Computed values

Formula & Case & Method & Remark & Result \\
\hline
amorphous WO3 with 4.1 OH per nm² (a model of tungsten's native oxide), carrying the product of O-H* + Mo(cht)(CO)3 → O-Mo(CO)3(cht·H)* & reaction Mo(CO)3(cht·H)* + H2 → Mo(CO)2(cht·H)(H2)* + CO, A = 1.46 nm² per cell & ωB97M-V//r²SCAN+rVV10 & not checked against measurements; one patch of a glass that a learned potential made; the precursor's own reaction is doubtful & reaction energy (from the separated reactants to the separated products) 0.56 eV \\
hydroxyl-covered wurtzite ZnO(0001) (bridging OH coverage 5.6 nm⁻²) & reaction O-H* + Ru(dmbd)(CO)3 → O-Ru(CO)3(dmbd·H)* (Ru(dmbd)(CO)3 = tricarbonyl(2,3-dimethylbutadiene)ruthenium), A = 1.08 nm² per cell & rev-vdW-DF2//r²SCAN+rVV10 & not checked against measurements; the polar slab has an unscreened field & reaction energy (from the separated reactants to the adsorbed products, with the surface annealed) -0.70 eV \\
(101) surface of α-cristobalite SiO$_{2}$ with an areal chlorine density of 4.9 nm⁻² & reaction Cl* + HfCp(NMe2)3 → NMe2* + Hf(C5H5)Cl(NMe2)2 (HfCp(NMe2)3 = (cyclopentadienyl)tris(dimethylamido)hafnium), A = 1.63 nm² per cell & r²SCAN+rVV10 & not checked against measurements & reaction energy (from the separated reactants to the adsorbed products) -1.53 eV; reaction energy (from the separated reactants to the separated products) -1.10 eV; desorption energy of the gaseous product 0.44 eV \\
Si(100)-(2×1), with one OH and one H on each dimer, and every OH on the same side of the row & reaction O-H* + MoOCl4 → O-MoOCl3* + HCl, 1.18 nm² cell & rev-vdW-DF2//r²SCAN+rVV10 & not checked against measurements; other bonds change too & reaction energy (from the separated reactants to the adsorbed products) -1.89 eV; reaction energy (from the separated reactants to the separated products) -1.61 eV; desorption energy of the gaseous product 0.28 eV \\
β-Si3N4(0001) with 6.0 OH and 6.0 NH per nm², carrying the product of O-H* + RuCpEt(CO)2 → O-Ru(C5H5)(CO)2* + C2H6 & reaction Ru(C5H5)(CO)2* + H2 → RuH(CO)2* + CpH, A = 1.50 nm² per cell & rev-vdW-DF2//r²SCAN+rVV10 & not checked against measurements; the slab has a lower form & reaction energy (from the separated reactants to the adsorbed products) 0.32 eV; reaction energy (from the separated reactants to the separated products) 1.57 eV; reaction energy (from the separated reactants to the separated products, with the surface annealed) 1.21 eV; desorption energy of the gaseous product 1.25 eV \\
bare ruthenium(0001) & reaction MoOCl4 → MoOCl3* + Cl*, A = 1.01 nm² per cell & RPBE//r²SCAN+rVV10 & not checked against measurements & reaction energy (from the separated reactants to the adsorbed products) -2.75 eV \\
bare copper(111) & reaction [C4H9S]* + TiI4 → I* + [C4H9S]TiI3 at a full inhibitor layer of butanethiol (bound by BuSH → C4H9S* + ½ H2; 6.1 per nm²), A = 1.48 nm² per cell & r²SCAN+rVV10 & not checked against measurements; the separated products may be too high & reaction energy (from the separated reactants to the separated products) 0.30 eV \\
Mo(110)-(2×1)-O (0.5 ML, threefold hollow sites) & reaction O-[C3H9Si]* + Hf(NMe2)4 → O-Hf(NMe2)3* + [C3H9Si]NMe2 (Hf(NMe2)4 = tetrakis(dimethylamido)hafnium) at a full inhibitor layer of (dimethylamino)trimethylsilane (bound by SiMe3(NMe2) → SiC3H9* + C2H6N*; 1.1 per nm²), A = 1.82 nm² per cell & optB88-vdW//r²SCAN+rVV10 & not checked against measurements; other bonds change too & reaction energy (from the separated reactants to the adsorbed products) -0.96 eV; reaction energy (from the separated reactants to the separated products) -1.03 eV \\